At the r2SCAN-D4//PBE0-D3(BJ) level, the gas-phase reaction Hf(NEtMe)4 → Hf(NHMe)(NEtMe)3 + C2H4 (remark: not checked against measurements) shows a single-step barrier height in enthalpy at 298 K of 261.9 kJ/mol. At the ωB97M(2)//PBE0-D3(BJ) level, the gas-phase reaction GeH3(NMe2) → GeH4 + MeN=CH2 (remark: not checked against measurements) shows a single-step barrier height in enthalpy at 298 K of 329.9 kJ/mol. According to PBE0-D3(BJ), the gas-phase reaction Mg(iPr-amd)2 + NH3 → Mg(NH2)(iPr-amd) + HiPr-amd (iPr-amd: N,N'-diisopropylacetamidinato) (remark: not checked against measurements; the saddle lies below the separated products; the reactants first form a complex; the barrier from the reactants' complex may be much higher) has a single-step enthalpy barrier at 298 K from separated reactants of -20.4 kJ/mol and an activation entropy at 298 K and 1 bar for a single step, relative to separated reactants of -169 J/(mol K). At the r2SCAN-D4//ωB97X-D3(BJ) level, the gas-phase reaction MoH2Cp2 + SiH3OH → MoH(OSiH3)Cp2 + H2 (second reactant: a molecular model of a lone silanol, in its smallest model; surface modeled: silica) (remark: not checked against measurements) shows a ΔH‡(298 K) relative to separated reactants on the singlet surface of 165.5 kJ/mol. According to r2SCAN-D4//ωB97X-D3(BJ), the gas-phase ligand exchange Si(CH3)3(N(CH3)2) + AlH3 → SiH(CH3)2(N(CH3)2) + AlH2(CH3) (remark: not checked against measurements) has a ΔH‡(298 K) relative to separated reactants on the singlet surface of 55.2 kJ/mol. At the ωB97M-V//PBE0-D3(BJ) level, the gas-phase reaction BiH2(OtBu) → BiH2(OH) + Me2C=CH2 (remark: not checked against measurements) shows a single-step barrier height in enthalpy at 298 K of 237.4 kJ/mol, a ΔG^‡ for one step at 298 K, 1 bar of 235 kJ/mol, a ΔG^‡ for one step at 500 K, 1 bar of 234 kJ/mol and a ΔG^‡ for one step at 700 K, 1 bar of 234 kJ/mol. At the r2SCAN-D4//PBE0-D3(BJ) level, the gas-phase reaction AsBr3 + H2O → AsBr2(OH) + HBr (remark: not checked against measurements; the barrier from the reactants' complex may be much higher) shows a single-step enthalpy barrier at 298 K from separated reactants of 46.9 kJ/mol. At the CCSD(T)//PBE0-D3(BJ) level, the gas-phase reaction CH3C(NH)NH2 → CH3CN + NH3 (remark: the same calculation in ωB97M-V missed its lab check on main-group barriers) shows an activation enthalpy of an individual reaction step at 298 K of 260.1 kJ/mol. According to ωB97M-V//PBE0-D3(BJ), the gas-phase reaction Rh(MeCp)(chd) → Rh(cyclo[CH2CHCHCHCHCH]) + cyclo[C(CH3)CHCH2CHCH] (chd: 1,3-cyclohexadiene) (remark: this method missed its lab check on main-group barriers; the saddle lies below the separated products) has an activation enthalpy of an individual reaction step at 298 K of 320.1 kJ/mol. According to ωB97M(2)//PBE0-D3(BJ), the gas-phase reaction CrCp2 + NH3 → CrCp(NH2) + CpH (remark: not checked against measurements; a ground state's spin is unsure; the products need a change of spin; the barrier from the reactants' complex may be much higher) has a single-step enthalpy barrier at 298 K from separated reactants of 184.5 kJ/mol. At the ωB97M(2)//PBE0-D3(BJ) level, the gas-phase reaction SiEt4 → SiHEt3 + C2H4 (remark: not checked against measurements) shows a single-step barrier height in enthalpy at 298 K of 365.2 kJ/mol. According to CCSD(T)//ωB97M-V, the gas-phase reaction AlH2I → AlH + HI (remark: the same calculation in ωB97M-V missed its lab check on main-group barriers; the saddle lies below the separated products) has an activation enthalpy of an individual reaction step at 298 K of 252.2 kJ/mol. At the ωB97M(2)//PBE0-D3(BJ) level, the gas-phase reaction MoEt6 + NH3 → MoEt5(NH2) + C2H6 (remark: not checked against measurements; the barrier from the reactants' complex may be much higher) shows a single-step enthalpy barrier at 298 K from separated reactants of 95.0 kJ/mol. At the PW6B95-D3(BJ)//ωB97X-D3(BJ) level, the gas-phase reaction Si(CH3)3(NHSi(CH3)3) + B(OH)(OSiH3)2 → Si(CH3)3(OB(OSiH3)2) + Si(CH3)3(NH2) (second reactant: a molecular model of boron's hydroxyl; surface modeled: silica) (remark: not checked against measurements) shows a ΔH‡(298 K) relative to separated reactants on the singlet surface of 70.5 kJ/mol. According to ωB97M(2)//PBE0-D3(BJ), the gas-phase reaction Ga(tBu)3 → GaH(tBu)2 + Me2C=CH2 (remark: the same calculation in ωB97M-V missed its lab check) has a single-step barrier height in enthalpy at 298 K of 146.2 kJ/mol. According to PBE0-D3(BJ)//ωB97X-D3(BJ), the gas-phase protolysis Ru(C2H5)Cp(CO)2 + HN(CH3)2 → Ru(N(CH3)2)Cp(CO)2 + C2H6 (remark: the same calculation in ωB97M-V missed its lab check on activation energies) has a ΔH‡(298 K) relative to separated reactants on the singlet surface of 208.7 kJ/mol.